DFT results

CuMg5Zn4 (space group P4/mmm), neutral Mg-site vacancy (site 3 of 3), cell size N_atoms = 40 by r2SCAN meta-GGA → mean radial displacement of the defect's first coordination shell (positive outward) -0.126 Å, max. displacement of host atoms 1.413 Å
La2MgO6V (space group R-3) by HSE06 hybrid DFT (remark: doubtful) → theoretical maximum gap around the Fermi energy 2.795 eV
Mg3S5SeZn3 (space group Cm) by PET-OMat-S (machine-learned potential) → mean atomic volume 22.2 Å^3/atom
C16GdTi15 (space group Im-3m) by HSEsol → D(E) averaged from about 0.4 eV below to about 0.4 eV above EF 0.120 states/eV per atom, spin polarization P close to the Fermi level 1.47 %, largest atomic spin magnetic moment 6.880 μB